Calculated properties

Crystal	Space group	Theory	Result
AlFeIrO6	P-31c	r2SCAN+U	formation energy -1.7 eV per atom
sodium cerate (Na2CeO3)	C2/m	r²SCAN	electron mass (along b) 15 m_e; electron mass (along a) 16 m_e
CHf4In2N	P-3m1	r²SCAN	elastic constant (C11) 268 GPa; elastic constant (C12) 53.7 GPa; elastic constant (C13) 109 GPa; elastic constant (C33) 232 GPa; elastic constant (C44) 98.0 GPa; elastic constant (C14) 1.3 GPa
AuBaSi	P213	r²SCAN	absorption of a small sphere in water (400 to 700 nm) 13 μm²/μm³; absorption of a small sphere in water (700 to 1350 nm) 7.0 μm²/μm³
Br4I2K2Pt	I4/mmm	r2SCAN+rVV10	formation energy -1.0 eV per atom
Sr3CuSb2O9	C2/m	r2SCAN+U	sizes of spin moments (with spin-orbit coupling, Cu) 0.75 μB
Ba3InNdS6	R-3c	r2SCAN+rVV10	electron density of states mass 0.56 m_e; effective density of conduction states at 300 K 1.1e+19 per cm³; distance to the next conduction band 0.17 eV; hole mass 2.2 m_e; hole density of states mass 6.4 m_e; effective density of valence states at 300 K 4e+20 per cm³
Ba5Sr6	Immm	r²SCAN	mean Bader charge (Ba) 0.25 e; mean Bader charge (Sr) -0.21 e